DFT results

| Compound | Symmetry | Theory | E_form [eV/atom] |
|---|---|---|---|
| InGa3Se4 | Cm | PBE+D3(BJ) | -0.5 |